crystal	symmetry	case	functional	remark	result
SrNiCu2	No. 166	(10-10) face, t_film = 7.1 Å	DFT-HSE06	doubtful: it includes the strain energy of another functional's geometry	surface energy 1.12 J m⁻²
Ca5Ag2Al	No. 69	neutral silver antisite on the aluminum site, supercell of 32 atoms	DFT-r2SCAN	-	N(E) within ~0.4 eV of EF 0.629 states/eV per atom
In6GaP5As2	No. 8	antimony-for-arsenic substitution (site 1 of 2), on 1 of 6 sublattice sites	DFT (LDA)	doubtful: it includes the strain energy of another functional's geometry	substitution energy 0.58 eV
LiNbO3-type ZnGeO3	No. 161	aluminum-for-zinc substitution, on 1 of 8 sublattice sites	DFT-PBEsol	-	substitution energy -2.65 eV
Cr2TeO6	-	film, in (001) orientation,, thickness: approx. 9 Å	rMGGAC	-	ionization potential (IP) 7.31 eV
LaY3O6	No. 146	lutetium-for-lanthanum substitution, on 1 of 4 sublattice sites	MACE-MPA-0 (machine-learned potential)	-	substitution energy -0.46 eV
Ca2AgIn	No. 51	-	SevenNet-0 (machine-learned potential)	-	formation enthalpy -0.42 eV atom⁻¹
Mo2Si3C5	No. 8	-	optB88-vdW	-	N(E) within ~0.4 eV of EF 0.340 states/eV per atom